Calculated properties

Formula; Case; Functional; Remark; Result
Hf(OEt)4 adsorbed on Mo(110), with half a layer of O in threefold hollows (2×1); coverage 0.55 per nm², intact; vdW-DF2; -; shortest bond from adsorbate Hf to surface O 2.25 Å
interstitial fluorine at the commensurate interface between Ru(0001) and silicon-terminated CoSi2(111); one solute atom per 0.86 nm², matched at 7:13 surface cells, rotated by 5.2°, Ru strained by 2% and 2%; RPBE; "the same calculation in r2SCAN missed its lab check; an idealized interface, with no sites tried inside the Ru; the conductor would break within itself first"; Rice-Wang change in the work of separation per solute atom (negative if embrittling) (solute on the CoSi2 fracture surface) -3.16 eV
amorphous-phase Ga2O3; O atom (bonded to 3 Ga at 1.85 to 1.87 Å), defect-free, quenched sample 2; r2SCAN; "such values missed their lab check; a learned potential made the glass"; "quadrupole coupling C_Q of ¹⁷O 5.79 MHz; field-gradient asymmetry η 0.12"
(Be, F) co-doped rutile TiO2 with 1 Be replacing Ti and 2 F replacing O in 8 formula units; lowest arrangement found, stress-free, space group Cm, the ideal rutile cell's axes a ≤ b, single domain at 0 K and fixed strain; r²SCAN+rVV10 with PBEsol's Born charges and ε∞; "this method missed its lab check; the cell is polar, so this may be a frozen ferroelectric's response; undoped rutile TiO2 comes out much too soft"; "mean static permittivity 79.0; static permittivity along a 82.1; static permittivity along b 66.4; static permittivity along c 88.3"
gas-phase dissociation RuMe3 → RuMe2 + CH3; -; CCSD(T)//ωB97X-D3(BJ); not checked against measurements; bond dissociation energy at 0 K 2.49 eV
gas-phase dissociative electron attachment e⁻ + AlEt → Al + C2H5⁻; -; CCSD(T)//ωB97X-D3(BJ); not checked against measurements; thermochemical threshold energy at 0 K 2.99 eV
surface-hydroxylated m-HfO2(-111) (2.3 OH_t and 2.3 OH_br per nm²); "Hf atom (in C9H17HfN2O3; bonded to 2 N and 3 C, and to 2 O of the surface) of the adsorbed product of the step O-Hf(C5H5)(NMe2)2* + O3 → O-Hf(NMe2)2(C5H5O3)* (earlier: HfCp(NMe2)3 binds at O-H and loses NMe2 as HNMe2), coverage 0.76 per nm²"; PBEsol ΔSCF on r²SCAN+rVV10 geometries; "not checked against measurements; the product may have lower forms; less sure for a transition metal in a compound"; core-level Hf 4f7/2 binding-energy shift (relative to Hf bonded to 3 N and 5 C in gaseous HfCp(NMe2)3) 0.28 eV
ZB InAs; Cr substitutional on In (Cr_In), with the pure elements as reservoirs; r²SCAN+rVV10 with HSE06 band edges; not checked against measurements; "formation energy with Fermi level in mid gap 1.36 eV; most stable charge with Fermi level in mid gap 1 e"
amorphous indium gallium zinc oxide with an atomic ratio of In:Ga:Zn = 4:2:3; "O atom (bonded to 1 In and 2 Ga; 2.74 Å from the defect) at an O vacancy holding one H (charge -1; as H on metal; the missing O was bonded to 2 In and 2 Ga; nearest metals In at 1.5 Å, Zn at 1.7 Å, In at 2.3 Å, Ga at 2.8 Å and Ga at 3.7 Å)"; LAK on r²SCAN geometries; "such values missed their lab check; a learned potential made the glass; metals trap two of the electrons, and in HSE06 such forms are almost never as stable as charge +1"; quadrupole coupling C_Q of ¹⁷O 4.94 MHz
S + Rh system (two neutral atoms in free space); lowest electronic state found, classical scattering by the repulsive part of the potential, by centre-of-mass energy; scalar-relativistic PBE0; not checked against measurements; "momentum-transfer cross section (at 100 eV) 3.61 Å²; momentum-transfer cross section (at 300 eV) 2.31 Å²; momentum-transfer cross section (at 1000 eV) 1.21 Å²; momentum-transfer cross section (at 3000 eV) 0.588 Å²"
2H-AlN; Se substitutional on N (Se_N), charge -1, no free-carrier scattering, 1e20 defects/cm³; HSE06 (partly with r²SCAN force constants) + T-matrix and Boltzmann transport; "the same calculation in r2SCAN missed its lab check on dopants that give free carriers; the defect's scattering is probably a little low"; "mean phonon-defect scattering rate (2 THz) 1.7 ns⁻¹; mean phonon-defect scattering rate (3 THz) 17 ns⁻¹; mean phonon-defect scattering rate (4 THz) 220 ns⁻¹; mean phonon-defect scattering rate (6 THz) 150 ns⁻¹; mean phonon-defect scattering rate (8 THz) 180 ns⁻¹; mean phonon-defect scattering rate (12 THz) 190 ns⁻¹"
hydroxylated α-cristobalite SiO2(101) (single silanols, 4.9 OH/nm²); "surface O atom (bonded to Si, and to Hf of the adsorbate; 0.3 Å below the adsorbate-free surface's top heavy atom) beside the adsorbed product of the step O-HfCl3* + H2S → O-HfCl2(SH)* + HCl (earlier: HfCl4 binds at O-H and loses Cl as HCl), coverage 0.61 per nm²"; PBEsol ΔSCF on r²SCAN+rVV10 geometries; "its lab check passed, but had no case like this; the product may have lower forms"; "core-level O 1s binding energy (from the vacuum level of the adsorbate-free surface, calibrated to one measured line) 537.19 eV; core-level O 1s binding-energy shift (relative to the substrate's own line) -0.75 eV"